We ran DFT-PBEsol on ZrNb2VN4 [P2/m, monoclinic] ((001)-layered antiferromagnetic order) (remark: doubtful: the cells may be in different spin or electronic states, so their differences needn't come from the stated change) and found that its energy relative to the ferromagnetic start is -7.57 meV per V atom.